First-principles data

Within r²SCAN, an ordered alloy formed by replacing 1 out of every 8 Ga atoms with Mg in AsGa (F-43m, no. 216) (neutral Ga7MgAs8 cell of symmetry F-43m, in shear on (111) along [11-2], other stresses relaxed) is found to have a distance between the Ga-As neighbours that the load stretches most (at 35% shear strain) of 2.635 Å.